According to HSE06, the (110) surface of Ta5WRu4 (space group P4/mmm) (9.0 Å film) has a near-Fermi-level density of states (DOS, window half-width ≈ 0.2 eV) of 0.463 states/eV per atom.

According to optB88-vdW, the (100) surface of AuCuIn (space group I4mm) (8.5 Å film) (remark: doubtful) has a near-Fermi-level density of states (DOS, window half-width ≈ 0.2 eV) of 0.381 states/eV per atom.

According to vdW-DF, the SnPtSc$_{2}$ (110) surface (space group P4/mmm) (film thickness 6.9 Å) has a near-Fermi-level density of states (DOS, window half-width ≈ 0.2 eV) of 0.580 states/eV per atom.

According to r2SCAN+SOC, the Heusler InCu$_{2}$Y (110) surface (space group Fm$\bar{3}$m) (film thickness 9.2 Å) (remark: doubtful: the cells may differ in a second way, such as a distortion that only some of them made, so their differences needn't come from the stated change) has a near-Fermi-level density of states (DOS, window half-width ≈ 0.2 eV) of 0.535 states/eV per atom.